the gas-phase ion-pair dissociation e⁻ + SiH2Br2 → SiHBr2⁺ + H⁻ + e⁻ was studied in B2GP-PLYP-D3(BJ)//ωB97X-D3(BJ) (remark: not checked against measurements), where its thermochemical threshold energy at 0 K equals 10.78 eV. Within B2GP-PLYP-D3(BJ)//ωB97X-D3(BJ), the gas-phase dissociative ionization e⁻ + PH2(iPr) → PH(iPr)⁺ (rearranged) + H + 2 e⁻ (remark: not checked against measurements) is found to have a thermochemical threshold energy at 0 K of 11.14 eV. the gas-phase dissociative ionization e⁻ + POBr2 → PBr2⁺ + O + 2 e⁻ was studied in B2GP-PLYP-D3(BJ)//ωB97X-D3(BJ) (remark: not checked against measurements), where its thermochemical threshold energy at 0 K equals 13.19 eV. the Rh(PF3)⁻ + Cl dissociation channel of electron attachment to an isolated RhCl(PF3) molecule was studied in PBE0-D3(BJ)//ωB97X-D3(BJ) (remark: not checked against measurements; a ground state's spin is unsure), where its thermochemical threshold energy at 0 K equals 1.97 eV. the gas-phase dissociative electron attachment e⁻ + BiPh → Bi + Ph⁻ was studied in PBE0-D3(BJ)//ωB97X-D3(BJ) (remark: not checked against measurements), where its thermochemical threshold energy at 0 K equals 1.38 eV. gas-phase dissociative attachment (e + CoCl2(OH2) → Cl + CoCl(OH2)⁻, anion made up of weakly associated fragments) was studied in ωB97M-V//ωB97X-D3(BJ) (remark: not checked against measurements; a ground state's spin is unsure), where its thermochemical threshold energy at 0 K equals 3.09 eV. Within PBE0-D3(BJ)//ωB97X-D3(BJ), MoF3Cl⁺ formation from gas-phase MoF4Cl (e⁻ + MoF4Cl → MoF3Cl⁺ + F + 2e⁻) (remark: not checked against measurements) is found to have a thermochemical threshold energy at 0 K of 13.07 eV. the gas-phase dissociative ionization e⁻ + GeCp(OH) → GeCp⁺ + OH + 2 e⁻ was studied in PBE0-D3(BJ)//ωB97X-D3(BJ) (remark: not checked against measurements), where its thermochemical threshold energy at 0 K equals 9.25 eV.